Relaxed structures from a DFT study of these cases:
- an O vacancy near the interface of amorphous SiO2 on amorphous InGaZnO4 (model 2)
- an O vacancy with added H near the interface of amorphous SiO2 on amorphous InGaZnO4 (model 2)

They can include metastable forms and reference structures, such as a clean host or a free molecule. Learned potentials proposed many of the starting structures, and made any amorphous part.

A periodic cell (Ga20HIn20O149Si35Zn20, charge +3), relaxed in r2SCAN:
245
Lattice="11 0 0 0 11 0 0 0 26.7144" pbc="T T T"
O 4.65 3.206 0.027
In 8.255 5.804 0.046
In 10.894 9.002 0.01
O 3.391 9.126 0.077
Zn 8.884 1.215 0.178
O 6.865 1.466 0.199
O 7.164 3.954 0.57
Zn 10.622 3.586 0.678
O 6.498 6.887 0.675
O 9.566 10.535 0.835
Zn 5.731 0.143 0.893
O 6.644 9.47 0.887
Ga 2.436 10.518 1.138
Zn 2.611 7.588 1.235
O 9.675 7.846 1.301
O 3.86 6.238 1.724
O 4.09 0.109 1.813
Zn 2.312 2.542 1.75
O 9.529 2.388 1.881
O 1.38 9.191 1.878
O 9 5.363 2.038
O 0.96 4.04 2.083
Zn 10.458 0.608 2.246
In 8.386 9.255 2.184
O 1.418 0.894 2.305
Zn 10.659 6.581 2.326
In 7.865 3.477 2.583
In 5.64 6.663 2.58
O 1.432 6.829 2.962
O 3.404 3.278 3.106
In 2.761 5.238 3.219
O 6.57 2.076 3.429
O 7.394 7.68 3.366
O 8.985 10.866 3.444
Ga 4.526 10.305 3.467
O 6.737 5.109 3.647
Ga 1.628 8.566 3.675
O 3.537 8.778 3.739
O 6.346 10.257 3.724
In 0.079 3.419 3.836
Ga 8.452 6.057 3.765
Zn 4.781 2.403 4.085
Ga 7.4 0.699 4.339
Zn 1.85 0.769 4.268
O 9.174 4.039 4.326
O 10.014 6.791 4.377
O 3.791 0.625 4.547
O 4.402 6.248 4.455
O 0.872 9.994 4.686
Zn 6.893 8.694 5.036
O 0.358 1.776 5.056
O 1.524 4.62 5.155
Zn 10.029 10.937 5.178
Ga 5.741 5.18 5.331
O 1.84 7.739 5.535
Ga 3.756 7.71 5.51
O 8.633 1.314 5.619
O 4.589 3.672 5.688
O 8.456 9.526 5.863
In 0.247 6.319 6.029
O 5.098 8.993 5.97
O 6.713 6.776 6.063
Ga 2.801 3.662 6.179
O 6.146 0.975 6.306
In 8.98 3.28 6.287
O 7.03 4.239 6.395
In 4.314 0.01 6.53
Ga 1.141 9.438 6.5
O 2.573 1.852 6.614
O 9.581 5.3 6.937
O 4.125 6.643 7.127
O 10.983 10.887 7.097
Ga 0.808 1.534 7.202
Ga 7.827 5.844 7.213
Zn 7.821 0.463 7.263
Zn 6.085 2.725 7.254
O 2.78 9.698 7.254
O 10.917 8.261 7.386
Ga 9.134 8.837 7.373
Zn 5.712 7.782 7.506
O 10.65 2.949 7.77
O 2.685 4.109 8.004
O 8.014 2.324 8.117
O 1.198 6.176 8.129
O 8.316 7.469 8.285
Ga 3.087 5.951 8.434
O 8.593 10.212 8.546
O 4.321 0.47 8.623
Zn 3.251 2.235 8.686
Zn 0.634 4.406 8.705
O 7.22 5.364 8.931
O 1.46 1.392 9.012
O 5.354 2.913 9.066
O 5.592 8.783 9.082
Ga 9.291 2.859 9.247
Ga 0.746 7.742 9.165
In 3.594 9.546 9.205
Zn 10.351 10.636 9.401
O 2.774 7.567 9.662
Ga 5.845 4.535 9.786
Ga 8.779 6.239 9.753
O 0.968 9.543 9.788
O 9.664 4.516 10.004
O 4.084 5.357 10.042
In 7.385 9.14 10.069
O 10.463 7.049 10.256
In 5.17 1.09 10.442
O 9.962 1.517 10.365
Ga 0.836 2.026 10.582
O 1.236 3.883 10.706
O 3.446 2.322 10.868
O 6.822 0.024 10.97
O 7.945 7.245 11.106
O 9.301 9.752 11.088
O 3.812 10.446 11.204
Ga 3.142 4.163 11.263
Ga 3.634 7.028 11.304
O 6.387 4.595 11.493
Zn 10.844 5.019 11.629
In 1.671 10.029 11.708
In 8.609 0.547 11.982
O 5.271 7.665 11.951
O 1.193 1.058 12.054
In 9.71 8.046 12.228
O 2.648 5.726 12.276
O 2.751 8.301 12.439
In 6.779 6.284 12.698
O 7.945 2.346 12.768
Zn 6.088 3.224 12.831
O 4.143 3.732 12.867
O 10.77 6.405 12.9
In 3.008 1.703 12.985
In 4.513 9.386 12.978
O 5.159 1.411 13.242
O 10.168 3.653 13.231
O 0.45 9.161 13.308
Zn 1.421 7.146 13.389
Si 8.623 3.396 13.823
O 8.217 7.524 13.753
O 2.525 10.694 13.82
O 8.826 10.666 13.797
H 10.876 3.522 13.878
O 7.575 4.606 13.857
In 3.481 5.081 14.234
O 5.312 6.237 14.405
O 2.239 2.948 14.545
Si 1.222 9.997 14.529
O 5.513 10.204 14.527
Si 5.391 0.786 14.76
O 2.262 6.509 15.159
Si 9.519 10.496 15.213
O 0.1 10.934 15.196
O 8.847 2.804 15.331
Si 8.369 7.729 15.333
O 4.059 1.291 15.604
O 6.605 1.499 15.559
O 9.361 8.931 15.693
O 1.743 8.989 15.672
Si 5.472 7.059 15.803
Si 3.051 2.521 15.877
O 4.238 8.109 15.877
O 6.887 7.806 15.985
O 3.949 3.924 16.14
O 9.059 6.422 16.135
Si 2.668 7.769 16.141
Si 8.045 1.735 16.271
O 8.835 0.355 16.393
O 5.305 6 17.023
O 2.102 2.256 17.111
Si 4.677 4.593 17.462
Si 9.162 5.881 17.592
O 2.454 7.523 17.711
O 7.981 2.28 17.804
O 5.822 3.603 17.964
O 8.137 4.851 18.125
O 0.26 0.878 18.361
O 10.301 6.375 18.522
Si 1.553 1.86 18.561
Si 7.295 3.493 18.59
O 3.571 4.759 18.599
O 1.11 3.232 19.299
Si 2.573 7.909 19.284
O 2.719 1.087 19.393
O 9.714 9.757 19.424
O 2.979 9.443 19.538
Si 10.621 0.105 19.636
O 1.142 7.557 19.946
O 3.651 6.962 20.01
Si 3.78 5.361 20.106
Si 10.847 6.643 20.087
O 7.279 3.48 20.193
Si 2.49 10.773 20.336
O 9.714 1.173 20.468
O 0.897 10.665 20.549
O 5.27 5.075 20.595
Si 1.197 3.966 20.738
O 0.106 5.187 20.726
O 9.711 7.51 20.816
Si 9.212 9.054 20.834
O 2.646 4.647 21
O 7.616 9.09 21.119
Si 6.408 4.24 21.368
O 0.965 2.817 21.846
O 3.194 10.958 21.764
Si 9.251 0.664 21.944
O 9.766 10.082 22.002
O 7.634 0.58 22.069
O 7.302 5.267 22.203
O 5.664 3.146 22.286
O 5.492 9.923 22.335
Si 7.083 10.051 22.343
O 9.924 1.623 23.047
Si 4.223 10.687 22.972
Si 0.39 2.291 23.256
O 9.55 4.997 23.427
O 8.559 7.359 23.353
Si 8.129 5.792 23.5
O 4.767 1.057 23.632
Si 5.166 2.61 23.708
O 7.689 9.717 23.815
O 1.274 1.218 24.112
O 3.557 9.814 24.157
O 3.814 3.366 24.255
O 0.445 3.526 24.279
O 0.84 6.048 24.32
Si 8.709 8.59 24.395
Si 10.694 4.92 24.536
O 6.341 2.862 24.804
O 10.182 9.027 24.804
O 7.41 5.538 24.895
O 3.151 7.298 24.851
Si 3.844 8.699 25.292
Si 1.958 6.377 25.438
O 5.452 8.473 25.385
Si 1.075 1.306 25.727
Si 3.345 3.538 25.787
O 8.019 8.097 25.817
O 2.608 4.955 25.998
O 10.129 4.939 26.079
O 10.66 1.902 26.24
O 2.28 2.355 26.354
Si 6.255 2.935 26.421
O 1.354 10.85 26.375
Si 6.564 8.252 26.512
O 1.22 7.181 26.637

A periodic cell (Ga20HIn20O149Si35Zn20, charge +3), relaxed in r2SCAN:
245
Lattice="11 0 0 0 11 0 0 0 26.7144" pbc="T T T"
O 4.657 3.182 0.018
In 10.921 8.975 0.011
In 8.261 5.795 0.054
O 3.407 9.107 0.091
Zn 8.874 1.178 0.173
O 6.857 1.441 0.191
O 7.162 3.939 0.56
Zn 10.599 3.549 0.694
O 6.512 6.885 0.693
O 9.58 10.498 0.823
Zn 5.727 0.131 0.921
O 6.654 9.463 0.897
Ga 2.446 10.5 1.15
Zn 2.628 7.563 1.246
O 9.697 7.795 1.285
O 3.877 6.219 1.749
O 4.088 0.095 1.844
Zn 2.3 2.544 1.758
O 9.476 2.345 1.855
O 1.386 9.171 1.882
O 0.924 4.016 2.109
O 8.978 5.343 2.052
Zn 10.465 0.6 2.219
In 8.412 9.203 2.16
O 1.416 0.883 2.306
Zn 10.673 6.528 2.326
In 7.846 3.474 2.574
In 5.652 6.658 2.603
O 1.448 6.803 2.96
O 3.403 3.27 3.108
In 2.785 5.229 3.263
O 6.545 2.068 3.412
O 7.404 7.674 3.382
O 8.998 10.83 3.413
Ga 4.509 10.312 3.512
O 6.729 5.103 3.689
Ga 1.626 8.54 3.68
Ga 8.45 6.039 3.783
O 3.528 8.78 3.768
O 6.329 10.256 3.756
In 0.09 3.43 3.894
Zn 4.767 2.399 4.132
Ga 7.445 0.684 4.229
Zn 1.823 0.739 4.265
O 9.156 4.009 4.324
O 10.033 6.75 4.36
O 4.394 6.259 4.486
O 3.76 0.629 4.591
O 0.855 9.97 4.681
O 0.341 1.752 5.074
Zn 6.88 8.688 5.056
O 1.514 4.603 5.203
Zn 9.989 10.886 5.184
Ga 5.712 5.186 5.376
O 1.828 7.718 5.54
O 8.574 1.289 5.589
Ga 3.744 7.717 5.551
O 4.543 3.679 5.702
O 8.467 9.499 5.853
O 5.088 9.001 5.997
In 0.224 6.31 6.053
O 6.688 6.789 6.098
In 8.902 3.279 6.275
Ga 2.782 3.649 6.254
O 6.061 1.021 6.462
O 6.965 4.251 6.47
Ga 1.135 9.416 6.495
In 4.274 0.011 6.585
O 2.51 1.844 6.701
O 9.526 5.312 6.915
O 10.959 10.861 7.075
Zn 7.768 0.462 7.25
Ga 0.711 1.547 7.168
O 4.116 6.645 7.174
Ga 7.789 5.856 7.264
O 2.77 9.651 7.267
Zn 6.053 2.743 7.407
O 10.906 8.244 7.38
Ga 9.134 8.847 7.385
Zn 5.697 7.807 7.547
O 10.609 2.987 7.731
O 8.011 2.334 8.088
O 2.686 4.08 8.081
O 1.193 6.169 8.143
O 8.303 7.488 8.299
Ga 3.088 5.929 8.481
O 8.62 10.251 8.529
O 4.184 0.476 8.687
Zn 0.568 4.432 8.75
Zn 3.026 2.128 8.767
O 7.202 5.4 9.01
O 1.199 1.317 9.073
O 5.594 8.847 9.107
Ga 9.253 2.923 9.223
Ga 0.737 7.735 9.162
O 5.457 2.906 9.263
In 3.554 9.513 9.251
Zn 10.437 10.729 9.321
O 2.767 7.525 9.707
O 1.007 9.528 9.748
Ga 8.782 6.299 9.782
Ga 5.871 4.561 9.923
O 9.683 4.58 9.947
O 4.086 5.343 10.11
In 7.41 9.247 10.066
O 10.438 7.142 10.282
O 9.844 1.597 10.392
In 5.11 1.069 10.46
Ga 0.694 2.042 10.688
O 1.207 3.866 10.674
O 3.342 2.266 10.848
O 6.824 0.106 10.972
O 7.913 7.334 11.106
O 9.314 9.848 11.091
Ga 3.076 4.123 11.233
O 3.772 10.394 11.27
Ga 3.567 6.996 11.375
O 6.412 4.654 11.647
In 1.618 9.971 11.698
Zn 10.781 4.828 11.766
In 8.599 0.674 11.97
O 1.139 0.975 12.067
O 5.165 7.668 12.073
In 9.694 8.117 12.2
O 2.569 5.667 12.312
O 2.636 8.239 12.492
Zn 5.978 3.098 12.735
In 6.762 6.409 12.691
O 7.815 2.49 12.823
O 4.111 3.688 12.788
O 10.326 3.316 12.905
O 10.604 6.362 12.935
In 2.929 1.642 12.98
In 4.383 9.369 13.124
O 5.067 1.362 13.274
O 0.366 9.156 13.306
Zn 1.321 7.014 13.396
Si 8.916 3.404 13.631
O 8.4 5.004 13.592
H 9.207 5.593 13.593
O 8.165 7.694 13.757
O 8.854 10.864 13.802
O 2.512 10.622 13.865
In 3.444 4.96 14.231
O 5.426 6.016 14.441
Si 1.177 9.937 14.532
O 2.341 2.895 14.567
O 5.555 10.204 14.567
Si 5.408 0.782 14.796
O 8.829 2.999 15.222
O 2.207 6.377 15.163
Si 9.517 10.64 15.221
O 0.129 10.921 15.233
Si 8.293 7.876 15.344
O 6.63 1.586 15.503
O 4.181 8.018 15.612
O 1.66 8.861 15.633
O 4.11 1.237 15.713
O 9.22 9.109 15.737
Si 5.443 6.989 15.754
Si 3.096 2.469 15.926
O 6.806 7.811 15.983
O 9.055 6.587 16.122
Si 2.642 7.677 16.073
Si 8.073 1.921 16.181
O 3.952 3.901 16.178
O 8.905 0.575 16.376
O 5.183 6.054 17.048
O 2.111 2.239 17.135
Si 4.62 4.617 17.497
Si 9.127 5.991 17.562
O 8.018 2.498 17.706
O 2.579 7.517 17.665
O 5.789 3.665 18.006
O 8.014 5.053 18.096
O 0.27 0.869 18.377
O 10.312 6.36 18.49
Si 1.558 1.852 18.583
Si 7.289 3.626 18.566
O 3.521 4.761 18.641
Si 2.606 7.904 19.246
O 1.121 3.224 19.321
O 2.723 1.082 19.42
O 9.708 9.754 19.424
O 2.995 9.441 19.507
Si 10.629 0.092 19.644
O 1.151 7.554 19.852
Si 10.863 6.64 20.05
O 3.646 6.964 20.034
Si 3.765 5.362 20.143
O 7.319 3.56 20.169
Si 2.498 10.75 20.336
O 9.731 1.162 20.483
O 0.905 10.627 20.547
O 5.261 5.079 20.613
O 0.12 5.196 20.713
Si 1.197 3.964 20.756
O 9.737 7.505 20.796
Si 9.222 9.042 20.834
O 2.642 4.646 21.047
O 7.627 9.064 21.128
Si 6.425 4.261 21.366
O 3.199 10.912 21.766
O 0.947 2.82 21.863
Si 9.257 0.648 21.952
O 9.775 10.066 22.005
O 7.639 0.559 22.064
O 7.305 5.29 22.212
O 5.704 3.143 22.275
O 5.502 9.892 22.344
Si 7.093 10.03 22.348
Si 4.236 10.667 22.973
O 9.92 1.604 23.065
Si 0.384 2.278 23.271
O 9.551 4.981 23.444
O 8.586 7.355 23.362
Si 8.139 5.794 23.511
O 4.784 1.05 23.599
Si 5.187 2.601 23.692
O 7.703 9.71 23.821
O 1.277 1.204 24.116
O 3.83 3.349 24.244
O 3.575 9.817 24.177
O 0.44 3.507 24.302
O 0.844 6.029 24.331
Si 8.725 8.587 24.405
Si 10.695 4.904 24.554
O 6.355 2.847 24.796
O 3.155 7.294 24.846
O 10.199 9.021 24.81
O 7.413 5.546 24.903
Si 3.854 8.689 25.301
Si 1.973 6.361 25.436
O 5.461 8.456 25.392
Si 1.085 1.288 25.733
Si 3.356 3.519 25.777
O 8.03 8.098 25.826
O 2.631 4.942 25.99
O 10.132 4.922 26.098
O 10.668 1.869 26.254
O 2.284 2.347 26.354
Si 6.26 2.913 26.413
O 1.377 10.833 26.378
Si 6.573 8.245 26.52
O 1.242 7.16 26.643

A periodic cell (Ga20HIn20O149Si35Zn20, charge +3), relaxed in r2SCAN:
245
Lattice="11 0 0 0 11 0 0 0 26.7144" pbc="T T T"
O 4.636 3.208 0.037
In 8.241 5.79 0.03
In 10.89 9.012 0.01
O 3.393 9.138 0.077
Zn 8.866 1.224 0.174
O 6.845 1.463 0.199
O 7.148 3.954 0.57
Zn 10.608 3.585 0.684
O 6.495 6.883 0.672
O 9.562 10.545 0.827
Zn 5.718 0.13 0.883
O 6.647 9.467 0.885
Ga 2.431 10.531 1.142
Zn 2.611 7.606 1.241
O 9.685 7.866 1.316
O 3.866 6.26 1.73
O 4.082 0.12 1.815
O 9.492 2.389 1.848
Zn 2.297 2.565 1.76
O 1.379 9.207 1.885
O 8.988 5.377 2.03
O 0.938 4.053 2.094
Zn 10.446 0.635 2.235
In 8.391 9.271 2.183
O 1.406 0.912 2.307
Zn 10.669 6.579 2.312
In 7.863 3.497 2.584
In 5.648 6.682 2.583
O 1.438 6.845 2.959
O 3.388 3.303 3.118
In 2.774 5.268 3.233
O 6.561 2.111 3.438
O 7.395 7.703 3.367
O 8.973 10.897 3.433
Ga 4.519 10.328 3.474
O 6.744 5.138 3.664
Ga 1.612 8.583 3.68
O 6.339 10.282 3.726
Ga 8.457 6.083 3.757
O 3.52 8.809 3.755
In 0.105 3.461 3.878
Zn 4.772 2.433 4.093
Ga 7.396 0.727 4.329
Zn 1.838 0.777 4.263
O 9.179 4.043 4.319
O 10.03 6.79 4.363
O 3.779 0.654 4.545
O 4.411 6.286 4.462
O 0.851 10.013 4.694
Zn 6.893 8.719 5.039
O 0.37 1.799 5.08
O 1.53 4.655 5.172
Zn 10.001 10.922 5.179
Ga 5.747 5.227 5.348
Ga 3.746 7.748 5.514
O 1.826 7.76 5.538
O 8.629 1.331 5.62
O 4.592 3.711 5.697
O 8.501 9.501 5.819
In 0.236 6.355 6.049
O 5.1 9.025 5.968
O 6.719 6.821 6.096
Ga 2.807 3.701 6.199
O 6.133 1.02 6.299
In 8.958 3.316 6.281
O 7.022 4.289 6.421
In 4.309 0.043 6.527
Ga 1.133 9.459 6.51
O 2.582 1.89 6.623
O 9.567 5.341 6.929
O 4.108 6.669 7.126
O 10.978 10.912 7.113
Ga 0.794 1.576 7.162
Zn 6.05 2.773 7.242
O 2.784 9.716 7.232
Zn 7.796 0.529 7.269
Ga 7.827 5.888 7.256
O 10.916 8.29 7.409
Ga 9.137 8.876 7.372
Zn 5.689 7.811 7.511
O 10.64 2.987 7.747
O 2.674 4.144 8.021
O 7.994 2.378 8.112
O 1.178 6.211 8.159
O 8.349 7.523 8.337
Ga 3.076 5.983 8.445
O 8.576 10.269 8.506
O 4.314 0.495 8.616
Zn 3.227 2.248 8.686
Zn 0.604 4.447 8.727
O 1.429 1.399 8.985
O 7.219 5.44 8.972
O 5.348 2.941 9.064
O 5.585 8.815 9.082
Ga 9.289 2.902 9.224
Ga 0.739 7.766 9.212
In 3.577 9.571 9.192
Zn 10.391 10.696 9.326
O 2.789 7.58 9.664
Ga 5.86 4.55 9.799
Ga 8.805 6.314 9.813
O 1.017 9.579 9.765
O 9.689 4.578 9.942
In 7.396 9.178 10.034
O 4.09 5.373 10.057
In 5.173 1.127 10.428
O 9.953 1.576 10.351
O 10.482 7.131 10.374
Ga 0.836 2.032 10.565
O 1.22 3.888 10.71
O 3.417 2.331 10.844
O 6.804 0.028 10.995
O 9.335 9.826 10.994
O 7.957 7.31 11.169
O 3.833 10.479 11.183
Ga 3.116 4.182 11.255
Ga 3.668 7.021 11.291
O 6.451 4.551 11.485
Zn 10.709 4.785 11.703
In 1.703 10.045 11.694
O 5.312 7.641 11.93
In 8.619 0.569 11.972
O 1.174 1.054 12.034
O 2.627 5.76 12.283
In 9.646 8.214 12.297
O 2.816 8.337 12.404
In 6.766 6.23 12.725
O 4.142 3.763 12.814
O 7.952 2.277 12.868
Zn 6.082 3.214 12.89
O 10.795 6.433 12.936
In 4.6 9.406 12.896
In 2.979 1.721 12.968
O 5.103 1.416 13.27
O 9.977 4.003 13.264
O 0.499 9.083 13.289
Zn 1.536 7.186 13.376
O 8.896 10.349 13.645
H 10.381 5.923 13.656
Si 8.603 3.455 13.843
O 8.308 7.354 13.804
O 2.503 10.704 13.796
O 7.344 4.5 13.94
In 3.457 5.03 14.25
O 5.243 6.277 14.398
Si 1.234 9.979 14.512
O 5.524 10.188 14.506
O 2.323 2.957 14.554
Si 5.36 0.766 14.773
Si 9.499 10.391 15.135
O 0.061 10.88 15.134
O 2.263 6.514 15.16
O 8.81 2.847 15.368
Si 8.375 7.65 15.38
O 6.561 1.507 15.558
O 4.036 1.212 15.657
O 9.374 8.856 15.713
O 1.765 8.995 15.669
Si 5.46 7.041 15.817
Si 3.084 2.491 15.899
O 6.879 7.794 15.963
O 4.239 8.088 15.99
O 4.016 3.874 16.146
O 8.761 0.309 16.217
Si 8.022 1.727 16.231
O 9.039 6.349 16.201
Si 2.659 7.761 16.17
O 5.381 5.948 17.015
O 2.099 2.271 17.114
Si 4.742 4.548 17.461
Si 9.206 5.79 17.647
O 2.377 7.508 17.728
O 7.983 2.155 17.811
O 5.876 3.558 17.98
O 8.241 4.714 18.191
O 0.258 0.872 18.356
Si 1.551 1.856 18.557
Si 7.338 3.382 18.614
O 3.616 4.732 18.579
O 10.333 6.354 18.553
O 1.107 3.223 19.306
Si 2.57 7.893 19.296
O 2.719 1.076 19.383
O 9.717 9.749 19.425
O 2.983 9.427 19.539
Si 10.624 0.098 19.633
O 3.676 6.942 19.976
O 1.163 7.542 20.007
Si 3.812 5.342 20.082
Si 10.864 6.63 20.122
O 7.282 3.387 20.218
Si 2.495 10.763 20.329
O 9.72 1.167 20.467
O 0.902 10.656 20.543
O 5.302 5.053 20.572
Si 1.219 3.956 20.744
O 0.123 5.174 20.761
O 9.717 7.503 20.826
Si 9.218 9.048 20.837
O 2.672 4.637 20.978
O 7.622 9.089 21.122
Si 6.417 4.2 21.363
O 3.198 10.952 21.757
Si 9.262 0.661 21.946
O 1 2.807 21.855
O 9.775 10.077 22.003
O 7.646 0.578 22.078
O 7.321 5.228 22.187
O 5.64 3.142 22.293
O 5.498 9.929 22.339
Si 7.09 10.05 22.347
O 9.939 1.625 23.043
Si 4.221 10.683 22.971
Si 0.406 2.289 23.258
O 8.547 7.344 23.347
O 9.558 4.992 23.427
Si 8.129 5.773 23.489
O 4.749 1.054 23.641
Si 5.146 2.607 23.716
O 7.694 9.707 23.818
O 1.282 1.216 24.121
O 3.554 9.803 24.15
O 3.796 3.365 24.264
O 0.455 3.528 24.279
O 0.841 6.05 24.33
Si 8.709 8.573 24.392
Si 10.698 4.918 24.539
O 6.322 2.86 24.81
O 10.183 9.004 24.8
O 7.402 5.519 24.879
O 3.152 7.295 24.865
Si 3.844 8.7 25.294
Si 1.954 6.38 25.45
O 5.453 8.475 25.386
Si 1.068 1.309 25.733
Si 3.332 3.539 25.797
O 8.02 8.079 25.815
O 2.599 4.957 26.015
O 10.125 4.938 26.079
O 10.652 1.905 26.235
O 2.268 2.359 26.367
Si 6.239 2.932 26.426
O 1.347 10.852 26.38
Si 6.566 8.248 26.511
O 1.218 7.188 26.647

A periodic cell (Ga20HIn20O149Si35Zn20, net moment 1 μB), relaxed in r2SCAN:
245
Lattice="11 0 0 0 11 0 0 0 26.7144" pbc="T T T"
O 4.727 3.218 0.006
In 8.332 5.798 0.031
In 10.982 9.087 0.062
Zn 8.997 1.225 0.236
O 6.965 1.489 0.171
O 3.53 9.091 0.17
O 7.213 3.99 0.537
Zn 10.709 3.584 0.607
O 6.643 6.922 0.718
O 6.827 9.518 0.872
Zn 5.896 0.185 0.979
O 9.736 10.615 0.962
Ga 2.539 10.567 1.11
Zn 2.654 7.618 1.261
O 9.744 7.909 1.325
Zn 2.33 2.609 1.738
O 3.95 6.288 1.693
O 4.225 0.102 1.782
O 9.53 2.477 1.777
O 1.44 9.233 1.822
O 1.01 4.146 1.993
O 9.059 5.409 2.046
O 1.621 0.898 2.15
Zn 10.711 6.617 2.319
In 8.497 9.312 2.266
Zn 10.567 0.797 2.425
In 7.9 3.517 2.581
In 5.707 6.735 2.593
O 1.482 6.896 2.943
O 3.48 3.369 3.014
In 2.833 5.311 3.19
O 6.611 2.081 3.346
O 7.463 7.715 3.426
Ga 4.581 10.315 3.449
O 8.955 10.911 3.512
O 6.757 5.15 3.621
Ga 1.638 8.652 3.64
O 3.553 8.808 3.691
O 6.392 10.263 3.7
In 0.075 3.684 3.784
Ga 8.5 6.075 3.795
Zn 4.83 2.457 3.996
Zn 1.944 0.911 4.247
O 0.177 1.716 4.226
Ga 7.379 0.748 4.406
O 9.163 4.172 4.37
O 4.439 6.326 4.426
O 10.067 6.829 4.406
O 3.894 0.681 4.473
O 0.939 10.092 4.607
O 1.55 4.736 5.048
Zn 10.102 0.173 5.124
Zn 6.908 8.759 5.085
Ga 5.759 5.235 5.309
Ga 3.741 7.793 5.458
O 1.82 7.854 5.534
O 8.665 1.456 5.601
O 4.61 3.72 5.573
O 5.061 9.096 5.933
O 8.353 9.661 6.023
Ga 2.794 3.7 6.065
In 0.259 6.43 6.095
O 6.663 6.846 6.108
O 6.219 1.031 6.173
O 2.379 1.889 6.177
In 9.062 3.365 6.376
O 7.085 4.349 6.363
Ga 1.121 9.583 6.446
In 4.355 0.136 6.487
O 0.012 0.075 6.907
Zn 6.165 2.785 7.147
O 9.573 5.434 7.121
O 4.013 6.793 7.066
Zn 7.92 0.53 7.246
O 2.733 9.958 7.232
Ga 0.919 1.611 7.317
Ga 7.754 5.913 7.298
O 10.922 3.15 7.355
O 10.904 8.417 7.403
Zn 5.609 7.872 7.495
Ga 9.098 8.944 7.499
O 2.774 4.189 7.821
O 8.057 2.408 8.054
O 1.096 6.221 8.175
Ga 2.979 5.989 8.322
O 8.226 7.547 8.333
O 4.485 0.674 8.562
Zn 0.035 4.609 8.654
O 8.491 10.277 8.693
Zn 3.422 2.595 8.802
O 5.368 3.192 8.819
O 1.734 1.558 8.963
O 7.17 5.4 9.04
O 5.5 8.906 9.037
Ga 0.694 7.923 9.201
In 3.558 9.805 9.151
O 2.62 7.858 9.58
Ga 8.558 2.83 9.753
Ga 5.624 4.703 9.806
Ga 8.731 6.291 9.791
O 4.042 5.717 9.854
O 0.683 9.7 9.945
Zn 10.017 10.711 9.898
O 9.964 1.662 10.061
O 9.491 4.503 10.124
O 10.341 7.205 10.206
In 7.232 9.148 10.153
In 5.314 1.312 10.431
Ga 0.717 2.132 10.351
O 1.113 3.943 10.696
O 3.821 2.777 10.777
O 7.208 2.299 10.909
Ga 3.596 7.186 11.118
O 7.882 7.282 11.135
O 3.626 10.729 11.052
O 8.978 9.844 11.383
O 6.352 10.668 11.399
Ga 2.833 4.093 11.5
O 5.905 4.854 11.661
O 5.244 7.885 11.737
O 0.985 1.153 11.835
In 1.651 10.192 11.763
Zn 10.664 4.691 11.89
O 2.918 5.831 12.248
In 9.668 7.997 12.237
O 2.774 8.471 12.37
In 8.052 0.503 12.502
Zn 6.424 3.264 12.488
In 6.557 6.558 12.613
In 4.686 9.725 12.576
O 10.818 6.324 12.8
Zn 1.46 7.182 13.213
O 5.825 1.713 13.307
O 10.503 3.142 13.315
O 2.774 3.471 13.261
O 0.317 9.015 13.311
O 8.063 3.965 13.549
In 1.317 2.008 13.686
Si 9.054 2.586 13.797
O 8.215 7.15 13.778
O 1.938 10.951 13.894
O 8.248 10.175 14.111
H 8.188 4.623 14.255
In 3.425 5.116 14.259
O 5.326 6.122 14.394
O 5.203 10.421 14.374
Si 0.893 9.928 14.564
Si 5.367 0.985 14.681
O 2.21 6.595 15.071
O 3.95 1.576 15.215
O 10.657 10.738 15.207
O 8.874 2.303 15.404
Si 8.351 7.369 15.383
Si 9.146 10.127 15.416
O 1.536 2.679 15.589
O 4.215 8.138 15.723
O 1.654 9.051 15.684
Si 5.412 7.058 15.76
O 9.346 8.554 15.821
O 6.436 1.347 15.861
O 6.853 7.724 15.913
O 8.899 5.989 16.04
Si 2.641 7.842 16.043
Si 3.01 2.489 16.121
O 3.821 3.993 16.165
Si 7.929 1.45 16.455
O 8.546 10.976 16.659
O 5.165 6.062 17.003
Si 9.548 5.322 17.393
Si 4.664 4.611 17.455
O 2.968 1.987 17.635
O 2.538 7.573 17.624
O 5.899 3.68 17.836
O 7.946 2.155 17.913
O 8.283 4.752 18.235
O 10.278 6.426 18.343
O 0.6 0.854 18.456
Si 7.337 3.495 18.571
O 3.654 4.742 18.682
Si 1.89 1.823 18.809
Si 2.586 7.939 19.198
O 1.317 3.251 19.302
O 9.783 9.822 19.373
O 2.99 9.476 19.491
Si 10.77 0.101 19.641
O 1.146 7.569 19.806
O 2.81 1.119 19.944
Si 10.821 6.661 19.859
O 3.672 7.028 19.959
Si 3.823 5.439 20.142
O 7.179 3.457 20.176
O 9.867 1.196 20.45
Si 2.518 10.641 20.525
O 0.12 5.222 20.565
O 0.921 10.529 20.641
Si 1.245 4.056 20.706
O 5.302 5.218 20.689
O 9.75 7.535 20.703
Si 9.266 9.072 20.757
O 2.664 4.776 21.048
O 7.672 9.124 21.085
Si 6.445 4.304 21.356
O 0.975 2.927 21.831
Si 9.348 0.681 21.908
O 7.729 0.61 22.042
O 9.802 10.082 21.964
O 3.165 10.558 21.972
O 7.419 5.286 22.164
O 5.699 3.233 22.294
Si 7.2 10.075 22.34
O 5.61 9.941 22.406
O 10.005 1.636 23.026
Si 4.322 10.642 23.068
Si 0.457 2.341 23.236
O 8.678 7.39 23.333
O 9.667 5.039 23.384
O 4.761 1.121 23.521
Si 8.238 5.821 23.461
Si 5.205 2.652 23.687
O 7.812 9.743 23.812
O 1.367 1.263 24.054
O 3.875 3.425 24.246
O 0.514 3.555 24.284
O 0.954 6.075 24.306
Si 8.833 8.613 24.39
O 3.764 9.891 24.368
Si 10.791 4.965 24.514
O 6.391 2.848 24.781
O 10.289 9.073 24.828
O 7.517 5.549 24.851
O 3.252 7.329 24.876
O 5.586 8.418 25.434
Si 3.987 8.681 25.398
Si 2.046 6.41 25.451
Si 1.183 1.303 25.682
Si 3.417 3.565 25.784
O 8.148 8.084 25.799
O 2.691 4.986 26.008
O 10.207 4.984 26.046
O 10.766 1.887 26.199
O 2.358 2.381 26.3
O 1.505 10.835 26.272
Si 6.33 2.941 26.401
Si 6.723 8.275 26.544
O 1.285 7.208 26.629
